Calculated properties

CrNiSe₂ (space group P-3m1, No. 164), uniaxial strain ε = +0.8% along [1-100] / DFT (PBEsol) / theoretical band gap: 0.00 eV